non-crystalline W$_{45}$Si$_{30}$N$_{25}$, prepared by the melt-quenching technique by GGA-PBEsol (remark: its elements have begun to separate, so it may depend on the cell's size; a learned potential made the glass) -> typical nearest-neighbour N–N separation 2.66 angstrom, typical interatomic distance from nitrogen to the closest silicon 1.84 angstrom, typical interatomic distance from nitrogen to the closest tungsten 2.03 angstrom, typical nearest-neighbour Si–Si separation 2.50 angstrom, typical interatomic distance from silicon to the closest tungsten 2.50 angstrom, typical nearest-neighbour W–W separation 2.70 angstrom
amorphous Ru54W36N10, melt-quenched by GGA-PBEsol (remark: not fully relaxed; a learned potential made the glass) -> typical nearest-neighbour N–N separation 2.82 angstrom, typical interatomic distance from nitrogen to the closest tungsten 2.03 angstrom, typical interatomic distance from nitrogen to the closest ruthenium 2.06 angstrom, typical nearest-neighbour W–W separation 2.75 angstrom, typical interatomic distance from tungsten to the closest ruthenium 2.55 angstrom, typical nearest-neighbour Ru–Ru separation 2.56 angstrom